{"compound": "additional sodium atom in the amorphous La2Si2O7 matrix", "system": "charge state +1, EF at midgap, averaged over the lowest-energy site of each cell", "method": "DD-PBE0 on r2SCAN geometries", "remark": "not checked against measurements; a learned potential made the glass", "solution energy relative to a free sodium atom [eV]": -3.00}
{"compound": "amorphous SiBCN with 8 at.% H (Si28B24N54C8H10 model)", "system": "one H2 molecule, deepest energy well in a single cell, centered 2.31 Å from the closest atom of the undisturbed matrix, with a closest H–H contact of 2.31 Å", "method": "r2SCAN on r2SCAN+rVV10 geometries", "remark": "not checked against measurements; the glass is a bond-switching model; for the intact gas, which may also react with the glass", "E_sol (vs. free gas, < 0 if bound) [eV]": -0.06}
{"compound": "additional aluminum atom in the amorphous Ti47N33O20 matrix", "system": "initially placed in the largest voids and relaxed, averaged over sites", "method": "r2SCAN", "remark": "not checked against measurements; a learned potential made the glass", "insertion energy relative to bulk Al [eV]": 0.04}
{"compound": "amorphous phase of MgSiO3", "system": "one H2 molecule, at the minimum-energy site of one simulation cell, centre 2.13 Å from the closest atom of the guest-free glass, closest contact H···Mg = 2.09 Å", "method": "rev-vdW-DF2 on r2SCAN+rVV10 geometries", "remark": "not checked against measurements; a learned potential made the glass", "E_sol (vs. free gas, < 0 if bound) [eV]": -0.02}
{"compound": "HfB2", "space_group": "P6/mmm", "system": "interstitial Cu", "method": "optB86b-vdW on r2SCAN geometries", "remark": "not checked against measurements; may not be converged with the cell's size; it pushes an atom of B off its site", "E_sol(Cu) vs. bulk Cu [eV]": 7.22}
{"compound": "TiC", "space_group": "No. 225", "system": "V_C–H complex, C vacancy creation plus H insertion beside 6 Ti, chemical potentials set by H2 gas and pure carbon", "method": "PBEsol on rescaled r2SCAN geometries", "remark": "not checked against measurements", "heat of solution without zero-point correction [eV]": -0.38, "dissolution energy with r2SCAN zero-point correction [eV]": -0.36}
{"compound": "CoAl", "space_group": "Pm-3m", "system": "C trapped at a vacancy of Al, C next to 4 Co and 1 Al, including the vacancy's formation, C taken from CH4 with release of H2, removed Al referred to the pure element", "method": "RPBE on rescaled r2SCAN geometries", "remark": "not checked against measurements; run without spin, though r2SCAN would give the crystal moments", "heat of solution without zero-point correction [eV]": 5.48, "dissolution energy with r2SCAN zero-point correction [eV]": 4.93}
{"compound": "interstitial Sc in a-SiCN:H with 39 at.% H", "system": "charge state 0, ground-state site in each structural model, averaged over models", "method": "HSE06 on r2SCAN geometries", "remark": "not checked against measurements; the glass is a bond-switching model", "solution energy relative to a free scandium atom [eV]": -3.60}